{"formula": "Sc2Si3", "sg": "No. 43", "case": "(100)-oriented surface, film thickness 4.5 Å", "xc": "r²SCAN", "mean NN distance [Å]": 2.530, "z_max − z_min of the slab's atomic positions [Å]": 3.471, "smallest interatomic separation [Å]": 2.420}
{"formula": "NbW2AlN4", "sg": "No. 156", "case": "(11-20)-oriented surface, film thickness 6.0 Å", "xc": "r²SCAN", "mean NN distance [Å]": 1.928, "z_max − z_min of the slab's atomic positions [Å]": 5.255, "smallest interatomic separation [Å]": 1.811}